Computed values

A surface Zn atom (bonded to 2 F and 2 O, and to Br of the adsorbate; 2.6 Å below the adsorbate-free surface's top heavy atom) beside reacted HBr (split into Br (on Zn) and H (on O)) on fluorinated wurtzite ZnO(10-10), with 11.9 F per nm² (coverage 0.75 per nm²) was studied in r²SCAN ΔSCF on r²SCAN+rVV10 geometries (remark: its lab check passed, but had no case like this; the surface is metastable, as it has a lower form; its calibration, in a metal, may not carry over; other products may be lower), where its Zn 2p3/2 BE (vs. E_vac of the adsorbate-free surface, one-point calibration to experiment) equals 1028.53 eV.